First-principles data

Q: What does AM05 give for PdAu₃ (Fmmm)?
A: The mean density of states in a window of roughly ±0.4 eV centred on E_F is 0.336 states/eV per atom.

Task: estimate the HSE result for LuGeBi (Cmcm).
Answer: calculated E_gap 0.00 eV

Task: estimate the LDA result for Ca₂Pt₂Ga (C2/m).
Answer: mean density of states in a window of roughly ±0.4 eV centred on E_F 0.430 states/eV per atom

Q: What does r²SCAN give for Au₂AgNiIn₂ (P4̄m2)?
A: The lowest zone-center optical phonon frequency (negative if imaginary) is 52.29 cm⁻¹.

Q: What does r²SCAN give for W₂IrPt (Pmm2)?
A: The lattice parameter a is 2.757 Å, the b-axis length is 4.464 Å, the c-axis lattice parameter is 4.886 Å, the theoretical density is 20.85 g/cm3, the ⟨d_NN⟩ is 2.739 Å and the minimum nearest-neighbour distance for W is 2.737 Å.

Q: What does r²SCAN give for Pb4SnS3TeSe (Imm2) (remark: doubtful: the cells may differ in a second way, such as a distortion that only some of them made, so their differences needn't come from the stated change)?
A: The theoretical density is 7.244 g/cm3, the ⟨d_NN⟩ is 2.937 Å, the c-axis lattice parameter is 21.74 Å, the mean nearest-neighbour (NN) distance of selenium for a coordination number of 6 is 3.079 Å and the mean nearest-neighbour (NN) distance of tellurium for a coordination number of 6 is 3.159 Å.

Q: What does PBEsol+SOC give for MnFeIrSn (Pmmm)?
A: The magnetic moment per atom is 1.41 Bohr magnetons per atom.

Q: What does r²SCAN give for V₂Al₃ (P1̄)?
A: The mean density of states in a window of roughly ±0.4 eV centred on E_F is 0.410 states/eV per atom.

Task: estimate the GGA-PBEsol result for Ti₃Sn (Pm3̄m) ((001) plane strained biaxially by +0.8%).
Answer: average volume per atom 17.4 Å^3/atom

Task: estimate the GGA-PBEsol result for In₃GaPAs₃ (R3m).
Answer: heat of formation -0.19 eV atom⁻¹

Q: What does HSEsol give for TiCr2 (Fd-3m) (+1.5% biaxial strain in the (001) plane)?
A: The mean density of states in a window of roughly ±0.2 eV centred on E_F is 0.333 states/eV per atom, the ΔE vs. the undeformed cell is 4.600 meV per atom and the avg. in-plane stress (+ = tension) is 4.073 GPa.

Q: What does r²SCAN give for RbK₃Zn₂As₂H₂ (Pm) (uniaxial strain ε = -3.6% along [001])?
A: The static dielectric constant is 9.0.